Calculated properties

Sb-doped 4H-SiC (P6₃mc, 1.56% of Si sites substituted, 7.6×10²⁰ cm⁻³), periodically repeated neutral dopants, h site coordinated by 4 C, r2SCAN lattice constants of the pristine host, site symmetry 3m, no SOC
functional: TASK on r²SCAN geometries
remark: the same calculation in HSE06 missed its lab check; another form is close in energy, and other methods may prefer it
m_opt,∥c (undoped host, RBA, matched electron concentration): 0.497 m₀
free-carrier optical mass for light polarized perpendicular to c (rigid-band host, equal electron concentration): 0.373 m₀

Cl_O in amorphous In-Ga-Zn-O (In:Ga:Zn = 3:2:1)
functional: HISS
remark: a learned potential made the glass; not checked against measurements
standard deviation σ of the site-resolved reaction energies for filling oxygen vacancies of charge 0 from ½Cl2 to give defects of charge +1 with the Fermi level at the bottom of the conduction band: 0.75 eV
standard deviation σ of the site-resolved reaction energies for filling oxygen vacancies of charge +2 from ½Cl2 to give defects of charge +1 with the Fermi level at the bottom of the conduction band: 0.60 eV

α-cristobalite SiO2 (101) with silanol number αOH = 4.9 nm⁻² (single silanols), C atom (bonded to 3 H and Al; C-Al 1.96 Å) of intact adsorbed AlMe3, coverage = 0.61/nm2
functional: r²SCAN on r²SCAN+rVV10 geometries
atoms-in-molecules (AIM) charge on C in the ground state: -0.74 e
net Bader charge of the core-ionized carbon atom, core-hole charge included: -1.34 e
increase in the adsorbate's Bader electron population with the core hole (an overestimate of the charge transfer): 0.06

gadolinium-doped ZrO2 in the polar Pca2_1 phase, Gd on 6.25% of cation sites with compensating V_O on 1.56% of O sites, (111) film, -1% biaxial strain, Zr30Gd2O63 SQS cell, homogeneous polarization switching with polar and spacer layers interchanged
functional: LDA
remark: not checked against measurements
reaction energy of polarization switching, E_final − E_initial, without dopant rearrangement: 12.0 meV per formula unit
ferroelectric polarization Ps along c, half of the total reversal 2P_s: 46.9 μC cm⁻²